Simulation summary

| Compound | Method | Remark | BDE at 0 K [eV] |
|---|---|---|---|
| gas-phase dissociation SnCl3(OSiMe3) → SnCl2(OSiMe3) + Cl | ωB97M-V//ωB97X-D3(BJ) | not checked against measurements | 3.64 |